First-principles data

CrFeO3 (space group R32, #155) by r2SCAN => largest atomic spin magnetic moment 3.994 μB
SnCdO3 (space group C2/m, #12) by PBEsol => volume per atom 13.7 A^3/atom
AlGaInSb3 (space group P3m1, #156) by PBE => incompressibility 42 GPa
MnTe (space group P63/mmc, #194) by rSCAN => largest atomic spin magnetic moment 4.017 μB; vs experiment: ordered moment = 5 μB (NiAs type, for Mn)